Computed values

| Formula | Space group | System | Functional | Remark | Result |
|---|---|---|---|---|---|
| wurtzite Al0.86B0.14N(0001) sandwiched between short-circuited Ru(0001) electrodes | - | thickness: 8 cation planes, alloy ordering: zigzag chains of the minority cation, electrodes: hcp Ru strained to the film, domain state: single | LDA on r2SCAN+rVV10 geometries | not checked against measurements; an interface reacted | through-thickness electric field in the film (positive along P, negative against it) 3.6 MV/cm |
| oxygen monovacancy in the near-interface region of HfO2/SiO2 on (001) Si0.75Ge0.25 under Si-matched in-plane strain | - | 0.3 Å into the Si0.75Ge0.25 from interface 1, the upper (001) face of Si0.75Ge0.25 against SiO2, total charge 0, reaction: Si-Si + NH3 → Si-NH2 + H-Si | HSE | one path at one site in one model; the molecule starts bonded to another atom; not checked against measurements | E_IS relative to neutral site + NH3(g) -1.68 eV |
| amorphous indium-zinc oxide (1:2 In:Zn) | - | O atom (neighbours Zn at 2.01 Å (which has 4 O), Zn at 2.01 Å (4 O), Zn at 2.04 Å (4 O), In at 2.21 Å (6 O)), non-defective cell, melt-quench realization 7 | LAK ΔSCF on r2SCAN geometries | not checked against measurements; a learned potential made the glass | O 1s core-level binding energy shift relative to the O average in the defect-free film 0.21 eV |
| initially bare hexagonal La2O3(0001), after adsorbing 7.5 HCl per nm² | - | 1.20 nm² cell | r2SCAN+rVV10 | a rebuilt layer, which a real surface needn't reach; from a provisional projection | mean Cl-La ICOHP for added Cl bonded to 3 La -2.13 eV; mean ICOBI per Cl–La bond, added Cl with 3 La neighbors 0.33 |
| CH3OH* → CH3O* + H* on Ru(0001) at a MeCp precoverage of 1.9 nm⁻² | - | 1.59 nm² of surface per periodic cell | harmonic transition-state theory on r2SCAN+rVV10//rev-vdW-DF2 | the same calculation in rev-vdW-DF2 missed its lab check on clean surfaces' barriers; any barrier to entering the layer is left out | log₁₀ of the reaction probability per gas-surface collision at 300 °C, without blocking by the layer -1.6 |
| S/Mo(100) at a coverage of 7.6 atoms/nm² | - | recoil ejection of S from the surface, outward normal impulse on an outermost sulfur atom bound to the surface via 5 molybdenum neighbors, 0.79 nm² simulation cell at 0 K | PBEsol on r2SCAN geometries | the same calculation in r2SCAN missed its lab check on differences between elements' cohesive energies | neutral S removal energy at frozen geometry 6.19 eV |
| amorphous indium-zinc oxide (1:3 In:Zn) | - | O atom (bonded to 3 Zn; to 1 In and 3 Zn without the defect; 2.14 Å from the defect) at interstitial H (charge -1; as a hydroxyl; nearest metals In at 2.6 Å, Zn at 2.7 Å, In at 2.7 Å, Zn at 2.9 Å and Zn at 2.9 Å) | r²SCAN | not checked against measurements; a learned potential made the glass; it may ionize in a larger cell; metals trap two of the electrons, and in HSE06 such forms are almost never as stable as charge +1; includes a lasting rearrangement of the glass; without the cell's charged background, about 0.2 eV higher per unit of positive charge; with the core hole its sign may differ | O 1s XPS binding energy shift (initial-state approximation) referenced to the mean of all O sites in the defect-free film -0.59 eV; initial-state O 1s core-level shift (CLS) from the same atom's binding energy in the pristine structure -0.80 eV |
| single Cl-for-O substitution in an amorphous oxide with cation composition In:Ga:Zn = 2:1:1 | - | oxygen site, original nearest neighbors: Ga 1.84 Å, Zn 1.86 Å, In 2.14 Å | r²SCAN | a learned potential made the glass; not checked against measurements; one site in one model; includes a lasting rearrangement of the glass | Fermi level, counted upwards from the conduction band minimum, at which the ion takes two electrons and parts into a neutral O vacancy and a distant ion (charge +1) 0.85 eV |
| F elimination from adsorbed SiF4 to adsorbed SiF3 on Si-terminated Mo3Si(110) already carrying 14.8 F/nm² | - | 1.35 nm² of surface per periodic cell | harmonic transition-state theory on optB88-vdW//rev-vdW-DF2 | the same calculation in rev-vdW-DF2 missed its lab check on clean surfaces' barriers; the surface itself rearranges; the layer rearranges into a lower form than its reference; the layer has a lower arrangement that the search missed; the barrier may be too high, as the path starts above the reactants' lowest state; counts from the reactant's rearranged layer; the top may be too high, as its layer is in a higher form than the reactant's; may include a further rebuilding of the surface | log10 of the rate constant of the forward reaction in s⁻¹ at 200 °C -16.0; log10 of the rate constant of the forward reaction in s⁻¹ at 300 °C -11.3; log10 of the rate constant of the forward reaction in s⁻¹ at 400 °C -8.0 |
| Si2Cl6 adsorbed on bare Ti(0001) | - | coverage 0.84 per nm², reacted: split into Si2 (on Ti) and 6 × Cl (on Ti), 6 Si-Cl bonds opened | vdW-DF2 | the same calculation in r2SCAN+rVV10 missed its lab check; other products may be lower | E_ads for reactive adsorption from the gas phase (negative if exothermic) -12.36 eV |
| gas-phase reaction In(CF3)3 → In(CF3)2 + CF3 | - | - | a collision-limit estimate on r2SCAN-D4//PBE0-D3(BJ) | not checked against measurements | log10 of an upper bound on the high-pressure rate constant in s⁻¹ at 200 °C -3.8; log10 of an upper bound on the high-pressure rate constant in s⁻¹ at 300 °C 0.2; log10 of an upper bound on the high-pressure rate constant in s⁻¹ at 400 °C 3.1 |
| a shorted capacitor of polar (Pca21) Hf0.5Zr0.5O2 (001) between W(110) electrodes | - | 8 cation planes thick, ordered alloy, bcc W strained to fit the film, abrupt single-domain model, polarization counted from cubic fluorite, with V in place of all the outermost cations and 1/2 O added for each outermost cation at its top interface, polarized away from the top interface | PBEsol on r2SCAN+rVV10 geometries | not checked against measurements; sensitive to spin | change in the top electron barrier on going from the stoichiometric to the off-stoichiometric interface 0.44 eV |
| a-Si:H with 10 at.% H (H12Si108 model) | - | one Kr atom, at one cell's bottleneck, in a ring of 11 Si atoms, centred 0.69 Å from the nearest atom of the undisturbed glass, closest contact Kr to H 2.38 Å | r2SCAN on r2SCAN+rVV10 geometries | not checked against measurements; a learned potential made the glass | activation energy for permeation, from the gas phase to the top of the easiest path through the glass 3.98 eV; activation energy for diffusion, from the most stable site to the top of the easiest path through the glass 2.78 eV |
| isolated Ni adatom at a close-packed step of the Ni(100) surface | - | - | RPBE | - | minimum Ni distance at the step's foot 2.36 Å; AIM atomic charge at the step's foot 0.03 e; unsigned Hirshfeld atomic spin moment at the foot of the step 0.86 μ_B |
| GaInO4Zn | #160 | substitutional N impurity at the O site (N_O), ordered configuration, O site (3 Ga, 1 Zn neighbors), charge state q = 0, 1 unpaired e⁻, n_def = 1 × 10²⁰ cm⁻³ | HSE06 (partly with r2SCAN force constants) + T-matrix and Boltzmann transport | the same calculation in r2SCAN missed its lab check; leaves out scattering by the defect's spin or reorientation; the real, disordered material conducts heat much less well | mean phonon-defect scattering rate τ⁻¹ at 2 THz from the force-constant perturbation V_K alone 0.52 ns⁻¹ |
| beta-Si3N4 | P63/m | Rh on Si's site, charge -2, spin 3/2, about Cs symmetry, nucleus: N with 3 Si at 1.71 to 1.74 Å, 4.53 Å from the atom with the most spin | PBEsol on HSE06 geometries | - | ¹⁴N isotropic hyperfine coupling constant 1.40 MHz; ¹⁴N anisotropic hyperfine constant b (A∥ = a + 2b) 0.28 MHz; ¹⁴N quadrupole coupling constant e²qQ/h -2.16 MHz; net spin within the atom's Voronoi cell 0.017 electrons |
| adatom-reconstructed clean Ge(111)-2×2 | - | reaction Ga(C2H5)3(g) → Ga(C2H5)2* + C2H5* (dissociative adsorption; Ga(C2H5)2 goes to the Ge rest atom and C2H5 to the Ge adatom) at an adatom and the nearest rest atom (bare Ge and bare Ge), cell cross-section 1.66 nm² parallel to the surface | transition-state theory on r2SCAN+rVV10 | this method missed its lab check on barriers | log10 k (s⁻¹) for barrier crossing from the adsorbed state, 300 °C 9.1; log10 k (s⁻¹) for barrier crossing from the adsorbed state, 400 °C 9.7; log10 k (s⁻¹) for barrier crossing from the adsorbed state, 500 °C 10.0 |
| HCl* → Cl* + H* bond scission on Si-terminated CoSi2 (111) pre-covered with 9.9 Cl nm⁻² | - | 1.12 nm² of surface per periodic cell | rev-vdW-DF2 | this method missed its lab check on clean surfaces' barriers; the surface itself rearranges; the layer rearranges into a lower form than its reference; the layer has a lower arrangement that the search missed; counts from the reactant's rearranged layer; may include a further rebuilding of the surface | activation barrier relative to the adsorbed reactant 1.09 eV |
| C on Si's site with added H near the interface of pseudomorphic Si0.75Ge0.25 on Si(001) | - | depth in Si = 3.4 Å, relative to interface 1 | HISS | one site in one model; not checked against measurements | binding energy E_b referenced to an isolated H atom, positive for a bound state, with the defect charge unchanged at 0 1.76 eV; H binding energy E_b (free-atom reference, E_F at the Si0.75Ge0.25 VBM, positive = bound) 1.80 eV; binding energy with respect to free atomic hydrogen for a mid-gap Fermi level in Si0.75Ge0.25 (positive means favourable) 1.76 eV; E_bind(H) (isolated-atom reference, exothermic positive, E_F = E_CBM of Si0.75Ge0.25) 1.84 eV |
| the first transition state in the aqueous cleavage of the Si-N bond of SiH(OH)2-NHSiH3 (a cluster model of silicon nitride) by HF with H3PO4 | - | 3 further explicit waters, etchant at 1 mol/L, its parts already together, associative path; at this point: Si-F forms and 2 H transfers | B3LYP-D4/C-PCM | - | Si–N distance to the leaving group 1.886 Å; abs(ν_imag) 193 1/cm; forming Si–F bond distance 2.278 Å; entering group–reaction centre–leaving group angle 174 deg |
| hydroxylated monoclinic HfO2(-111) surface (2.3 terminal OH/nm², 2.3 bridging OH/nm²) | - | C atom (bonded to 3 H and N; one of 8 alike) of intact adsorbed Hf(NMe2)4, coverage = 0.76/nm2 | HSE06 ΔSCF on r2SCAN+rVV10 geometries | not checked against measurements; at best metastable, as a reacted form is lower | carbon 1s core-electron binding-energy shift relative to C bonded to 3 H and N in gaseous Hf(NMe2)4, averaged over 8 such atoms -0.71 eV |
| a regular Ge-O bond near the interface of Al2O3 on Ge(001) | - | 0.1 Å into the amorphous Al2O3 from interface 1, the upper (001) face of Ge against Al2O3, total charge 0, reaction: Ge-O + H2 → Ge-H + H-O | HSE06 + transition-state theory with a kT/h prefactor | one path at one site in one model; not checked against measurements | base-10 logarithm of the zero-point-corrected forward rate in s⁻¹ at 125 °C 4.5; base-10 logarithm of the zero-point-corrected forward rate in s⁻¹ at 400 °C 8.2; log10 of the ZPE-corrected reverse rate constant in s⁻¹ at 125 °C 6.0; log10 of the ZPE-corrected reverse rate constant in s⁻¹ at 400 °C 9.1 |
| zinc-blende InP | F-43m | N on P's site next to O on P's site, charge +1 | r²SCAN | - | P Bader charge averaged over 3 atoms located 5.4 Å from the center of the defect -0.82 e; Bader charge of one P atom 5.5 Å from the defect center -0.83 e; Bader charge of one P atom 6.1 Å from the defect center -0.82 e |
| HfF4(100) | - | reaction Hf* + DME(g) → Hf(DME)* (DME = 1,2-dimethoxyethane) at a top Hf atom (originally bonded to 6 F), simulation cell with a 1.52 nm² cross-section parallel to the surface | r2SCAN+rVV10 | not checked against measurements | reaction energy of the ligand's uptake -2.08 eV |